{"compound": "zinc tin oxide Zn2SnO4", "space_group": "Pbam", "system": "-0.5% biaxial strain in the (001) plane", "method": "r2SCAN meta-GGA", "remark": "doubtful", "m_h* (harmonic average over directions) [mₑ]": 2.373}
{"compound": "ZrSi2O6", "space_group": "C222", "system": "+1.2% biaxial strain in the (001) plane", "method": "DFT-LDA", "remark": "doubtful", "m_h* (harmonic average over directions) [mₑ]": 1.823}
{"compound": "mercury zinc telluride Hg2ZnTe3", "space_group": "C2", "system": "+1% biaxial strain in the (001) plane", "method": "RPBE+D3", "remark": "doubtful", "m_h* (harmonic average over directions) [mₑ]": 0.524}
{"compound": "GeSi2O6", "space_group": "C2", "system": "+2.4% uniaxial strain along [100]", "method": "DFT (PBEsol)", "remark": "doubtful", "m_h* (harmonic average over directions) [mₑ]": 3.033}
{"compound": "Cs4ClBr3", "space_group": "Cmmm", "system": "-1.5% biaxial strain in the (001) plane, other dimensions held", "method": "PBE+D4", "remark": "doubtful", "m_h* (harmonic average over directions) [mₑ]": 1.562}
{"compound": "ThO2", "space_group": "Fm-3m", "system": "+2% biaxial strain in the (001) plane", "method": "r2SCAN+D3(BJ)-ATM", "m_h* (harmonic average over directions) [mₑ]": 1.278, "strain energy [meV/atom]": 14.89, "average in-plane stress (tensile positive) [GPa]": 8.016}
{"compound": "ScTeCl", "system": "sheet, -1% uniaxial strain along a shortest lattice vector", "method": "DFT (PBEsol)", "m_h* (harmonic average over directions) [mₑ]": 1.530, "strain energy [meV/atom]": 0.165, "in-plane uniaxial stress (+ tensile, − compressive) [N/m]": -0.111}
{"compound": "Rb2Ca2AsSb", "space_group": "P4mm", "method": "DFT-LDA", "remark": "doubtful", "m_h* (harmonic average over directions) [mₑ]": 1.139}
{"compound": "KCrAs2S7", "space_group": "C2", "system": "+0.8% biaxial strain in the (001) plane", "method": "DFT (PBEsol)", "remark": "doubtful", "m_h* (harmonic average over directions) [mₑ]": 3.130}
{"compound": "Cs2AgAlBr6", "space_group": "Fm-3m", "method": "DFT-LDA", "remark": "doubtful", "m_h* (harmonic average over directions) [mₑ]": 0.592}
{"compound": "Zn3SSe2", "space_group": "Imm2", "method": "DFT (PBEsol)", "m_h* (harmonic average over directions) [mₑ]": 0.259}
{"compound": "lithium aluminum iridium oxide LiAlIr4O8", "space_group": "F-43m", "method": "DFT (PBE)", "remark": "doubtful", "m_h* (harmonic average over directions) [mₑ]": 3.301}